We ran harmonic transition-state theory on optB88-vdW//rev-vdW-DF2 on the surface reaction Ru(dmbd)(CO)₃* -> Ru(CH₃C(CH)C(CH₂)CH₃)(CO)₃* + H* over the (0001) facet of Ru precovered with 3.8 CO per nm² (1.59 nm² cell, dmbd: 2,3-dimethylbutadiene) (remark: the same calculation in rev-vdW-DF2 missed its lab check on clean surfaces' barriers; may be too fast, as any rise to the separated fragments isn't counted) and found that its log10 of the reaction probability per collision from the gas (300 °C, if the layer doesn't block it) is 0.0.

When the reaction Rh(hfac)(CO)2* → Rh(hfac)(CO)* + CO* on Rh(111) precovered with 11.4 Al per nm² (1.57 nm² cell, hfac: hexafluoroacetylacetonate) is calculated with harmonic transition-state theory on r2SCAN+rVV10//rev-vdW-DF2 (remark: the same calculation in rev-vdW-DF2 missed its lab check on clean surfaces' barriers; the layer has a lower arrangement that the search missed; the surface itself rearranges; the search may have missed a lower arrangement of the layer; the slab's lower magnetic state isn't used; may be too fast, as any rise to the separated fragments isn't counted), the log10 of the reaction probability per collision from the gas (300 °C) is 0.0.